gaseous BMe2(CH2SiMe3), name: dimethyl(trimethylsilylmethyl)borane; binary-encounter-Bethe (BEB) theory on Hartree-Fock orbitals with an ωB97M-V threshold (remark: this method missed its lab check); maximum total electron-impact ionization cross section 22.2 Å²
rutile-structured TiO2 with Zn-for-Ti and F-for-O substitutions (1 and 2, respectively, per 16-f.u. supercell), most stable configuration found, fully relaxed, C2/m symmetry, ideal rutile axes, a ≤ b; LDA (remark: not checked against measurements); unit-cell edge length a 4.563 Å; unit-cell edge length b 4.563 Å; cell length c 2.926 Å; V/f.u. 30.45 Å3; maximum deviation of the cell angles from 90° 0.6 degrees